gaseous TiF2(NMe2) (name: (dimethylamido)difluorotitanium) was studied in ωB97M-V//ωB97X-D3(BJ) (remark: not checked against measurements; a ground state's spin is unsure), where its adiabatic electron affinity (EA_a) equals 0.51 eV and its vertical detachment energy (VDE) of the anion equals 1.20 eV. Within ωB97M-V//ωB97X-D3(BJ), gaseous ZrF3(CO) (name: carbonyltrifluorozirconium) (remark: not checked against measurements) is found to have an adiabatic electron affinity (EA_a) of 1.59 eV. Within ωB97M-V//ωB97X-D3(BJ), gaseous SiMe2(dmae) (name: (2-dimethylaminoethoxo)dimethylsilicon) (remark: not checked against measurements) is found to have an adiabatic electron affinity (EA_a) of 1.04 eV. gaseous CH2NMe2 (name: dimethylaminomethyl radical) was studied in r2SCAN-D4//ωB97X-D3(BJ) (remark: this method's mean absolute error is over its lab check's limit; the ion is at best metastable), where its adiabatic electron affinity (EA_a) equals -0.41 eV. gaseous SiEt2Cl2 (name: dichlorodiethylsilane) was studied in r2SCAN-D4//ωB97X-D3(BJ) (remark: this method's mean absolute error is over its lab check's limit; the ion is at best metastable), where its adiabatic electron affinity (EA_a) equals 0.09 eV. gaseous Al(iPr)3 (name: triisopropylaluminium) was studied in B2GP-PLYP-D3(BJ)//ωB97X-D3(BJ) (remark: not checked against measurements), where its adiabatic electron affinity (EA_a) equals 0.19 eV and its vertical detachment energy (VDE) of the anion equals 0.86 eV. gaseous V(CF3)Cl2 (name: dichloro(trifluoromethyl)vanadium) was studied in ωB97M-V//ωB97X-D3(BJ) (remark: not checked against measurements), where its adiabatic electron affinity (EA_a) equals 3.25 eV. Within PBE0-D3(BJ)//ωB97X-D3(BJ), gaseous In(NMe3) (name: (trimethylamine)indium) (remark: not checked against measurements; more diffuse functions might bind the anion more; the ion is at best metastable; a dipole-bound anion wouldn't show in this basis) is found to have an adiabatic electron affinity (EA_a) of 0.14 eV.